Computed values

slab model of the monoclinic HfO2 (001) surface (P21/c, free-standing, 6 cation layers), surface oxygen replaced by fluorine (2 F per O), 1 O exchanged per side per 26 Å²
functional: r2SCAN+rVV10
remark: not checked against measurements
surface stress along the cell's 5.09 Å edge (positive if tensile): 1.28 N/m
surface stress perpendicular to the cell's 5.09 Å edge (positive if tensile): 0.46 N/m
magnitude of the shear surface stress along the cell's 5.09 Å edge: 1.25 N/m